DFT results

Formula	Case	Method	Remark	⁶⁷Zn quadrupole coupling constant (C_Q) [MHz]
a-InGaZnO4	Zn atom (bonded to 3 O; to 4 O without the defect; 2.60 Å from the defect) at an O vacancy (charge 0; the missing O was bonded to 1 Ga and 3 Zn; nearest metals Ga at 1.5 Å, Zn at 1.5 Å, Zn at 2.6 Å, Zn at 2.7 Å and Ga at 3.6 Å)	LAK on r2SCAN geometries	such values missed their lab check; a learned potential made the glass	47.6
amorphous mixed oxide of indium, gallium and zinc in the atomic proportions 1:1:4	Zn atom (bonded to 4 O; 2.48 Å from the defect) at interstitial H (charge -1; as a hydroxyl; nearest metals Zn at 2.5 Å, Zn at 2.5 Å, Zn at 2.5 Å, Zn at 2.6 Å and Zn at 3.1 Å)	HSE06 on r2SCAN geometries	such values missed their lab check; a learned potential made the glass; metals trap two of the electrons, and in HSE06 such forms are almost never as stable as charge +1	-16.7